DFT results

With HSE, we obtain for trigonal rubidium thallium chromium bromide Rb3TlCr2Br9 (space group P-3m1) a largest sphere-integrated Cr moment magnitude of 3.28 μB.